DFT results

1. the reaction CH3CH(CH3)OH* → CH3C(CH3)OH* + H* on Ir(111) precovered with 3.1 acac per nm², 1.61 nm² cell, acac: acetylacetonate: RPBE//rev-vdW-DF2 (remark: the layer has a lower arrangement that the search missed; the layer rearranges into a higher form than its reference, and a lower one may exist; the search may have missed a lower arrangement of the layer; a lower path, on which other bonds change too, may exist; the barrier may be too low, as DFT didn't follow the whole path; the reactant is unbound in this method, so this means little) intrinsic activation energy of the surface step, from the adsorbed reactant 1.85 eV